| crystal | symmetry | case | theory | remark | principal component of A(¹⁷O) with the smallest absolute value [MHz] | ¹⁷O A-tensor eigenvalue of intermediate magnitude [MHz] | largest-magnitude principal value of the ¹⁷O hyperfine tensor [MHz] | core-polarization contribution to the ¹⁷O isotropic hyperfine coupling constant [MHz] |
|---|---|---|---|---|---|---|---|---|
| α-quartz SiO2 | P3221 | P on O's site, charge 0, spin 1/2, about C1 symmetry, nucleus: O with 2 Si at 1.61 to 1.62 Å, 3.35 Å from the atom with the most spin | HSE06 | - | -7.71 | -7.74 | -12.6 | 1.01 |
| monoclinic HfO2 | P21/c | vacancy of Hf next to a vacancy of O, charge -1, spin 1/2, on the O site with 3 Hf at a mean 2.08 Å, about C1 symmetry, nucleus: O with 2 Hf at 2.12 to 2.19 Å, with the most spin | HSE06 | this charge is never the stable one | 83.6 | 84.9 | -303 | 110 |